First-principles data

Crystal & Space group & Case & Functional & Remark & Result \\
\hline
rhombohedral Ga7P3As2Sb2 & R3m & +2.4% [11-20]/[0001] shear strain & PBEsol & - & strain energy 1.496 meV per atom; shear stress component 0.864 GPa \\
2H-germanium & - & (0001) biaxial strain, ε = +0.8% & Tersoff (force field) & - & strain energy 1.638 meV per atom; mean in-plane stress σ∥ (positive = tensile) 1.431 GPa \\
monoclinic Cu2ZnSiSSe3 & Cm & (001) biaxial strain, ε = +1.6% & r2SCAN-L & - & strain energy 1.641 meV per atom; mean in-plane stress σ∥ (positive = tensile) 1.223 GPa \\
A15 niobium-germanium & - & under uniaxial strain of +3% in the [001] direction, other dimensions fixed & WC & doubtful & strain energy 9.627 meV per atom \\
beta-yttrium disilicate & C2/m & (100) biaxial strain, ε = +1.5% & r2SCAN & - & strain energy 3.677 meV per atom; mean in-plane stress σ∥ (positive = tensile) 3.011 GPa \\
trigonal BaCa2P2 & P-3m1 & under uniaxial strain of +3% in the [11-20] direction, other dimensions fixed & rev-vdW-DF2 & - & strain energy 6.123 meV per atom; uniaxial stress (tension positive) 2.073 GPa \\
monoclinic TeSe2 & C2 & (010) biaxial strain, ε = -2.25% & r2SCAN+D3(BJ) & - & strain energy 5.407 meV per atom; mean in-plane stress σ∥ (positive = tensile) -1.336 GPa \\
monoclinic NbP2 (niobium diphosphide) & C2/m & (001) biaxial strain, ε = -0.5% & r2SCAN+D3(BJ) & - & strain energy 0.786 meV per atom; mean in-plane stress σ∥ (positive = tensile) -1.621 GPa \\